Calculated properties

At the HSE level, the (001) surface of Ba5P4 in Cmce (8.3 Å film) shows an electron affinity of 1.11 eV.

At the HISS+SOC level, the (10-10) surface of YSeF in P63/mmc (10.5 Å film) shows an electron affinity of 3.88 eV.